Calculated properties

orthorhombic LiAgF4 (110) surface in Cmc21 by band alignment in G0W0 (on r²SCAN's bands) => E_vac − E_VBM at the G0W0 level 10.65 eV, G0W0 electron affinity 5.88 eV
rhombohedral ZnAl4 (10-14) surface in R-3m by r²SCAN => surface energy γ 0.94 J m-2
monoclinic Sr8SiBi2Te3 in C2 by r²SCAN+rVV10 => shear modulus μ 21 GPa, elastic modulus 53 GPa
Mg2SeS in Pnma by r²SCAN => cell volume per atom 24.6 Å³/atom
scheelite SrWO4 (114) surface by r²SCAN => surface energy γ 0.66 J m-2
Sc2HfGa in P-3m1 by r²SCAN (remark: the magnetic order is undecided) => net magnetization 0.21 μB per atom
cubic SiO2 in I-43m by HSE => computed band gap 7.49 eV; vs expt.: SiO2 (amorphous): band gap = 9.3 eV (photoconductivity)
perovskite BaZrS3 by DD-r²SCANH with spin-orbit coupling => Eg^dir − Eg (DD-r2SCANH) 0.00 eV
cubic Zr2CN in Fd-3m by r²SCAN => net magnetization 0.00 μB per atom
maslovite (BiPtTe) by r²SCAN+rVV10 => bulk modulus B 100 GPa
MgBe3O4 in I-42m by r²SCAN => computed band gap 6.70 eV
D019 Fe3Ga in P63/mmc, transition: Curie by r²SCAN linear response => Curie temperature TC in the mean-field approximation (linear-response method) 1736 K, Weiss temperature from linear-response exchange parameters 1736 K, linear-response magnon bandwidth W 522 meV, linear-response spin-wave stiffness constant 366 meV Å²
orthorhombic LuTi2N2 (103) surface in Immm by r²SCAN => surface energy γ 1.52 J m-2
Ca5Mg4V6O24 in C2, (110) surface by r²SCAN => surface energy γ 0.83 J m-2
monoclinic HfTi3C3N in Pm by r²SCAN => formation energy -1.24 eV/atom
tetragonal CdF2·2H2O in P42/nmc by r²SCAN+rVV10 => formation energy -1.53 eV/atom
rhombohedral Al7Sb5Te3 in R3m by r²SCAN+rVV10 => cell volume per atom 30.0 Å³/atom
tetragonal CsCdIn2As3 (111) surface in P42/mmc by r²SCAN (remark: perhaps lowered by a distortion) => surface energy γ 0.34 J m-2
BaBe3B in P63/mmc by r²SCAN => formation energy 0.14 eV/atom
hexagonal Co5GaSb2 in P63mc by r²SCAN => cell volume per atom 14.9 Å³/atom
LiSr2TaN3F in Pbca by r²SCAN => density 5.87 g cm⁻³, energy relative to competing phases -15 meV per atom, E_coh 5.38 eV/atom
orthorhombic HfSnO4 in Pmma by r²SCAN => bulk modulus B 216 GPa
monoclinic Ti2Co2AlSi (10-1) surface in P21/m by r²SCAN => electron work function 4.10 eV
NiAs-type BaO in P63/mmc by GGA-PBEsol => cell volume per atom 19.9 Å³/atom
monoclinic PdHfTi2S6 in Cm by r²SCAN => cell volume per atom 19.8 Å³/atom
Ba3Ga2N4 in Pnna by r²SCAN+rVV10 => shear modulus μ 33 GPa, elastic modulus 88 GPa
orthorhombic RhPd4Ga2Ge (201) surface in Pbam by r²SCAN+rVV10 => electron work function 4.92 eV
cubic CoNiSb in F-43m, elements: metals by r²SCAN => lowest formation energy of an AB + BA antisite defect pair 0.24 eV
triclinic V7S13 in P-1 by r²SCAN+rVV10 => net magnetization 0.60 μB per atom
tetragonal ThTe4 in P4/nbm by r²SCANh => net magnetization 0.00 μB per atom
triclinic Zn4Ti3Ge3O16 in P-1 by r²SCAN => clamped-ion permittivity ε∞ computed with the r2SCAN functional 4.38
tetragonal Li2Cd3SnP4 in I-42m by r²SCAN+rVV10 => cell volume per atom 21.3 Å³/atom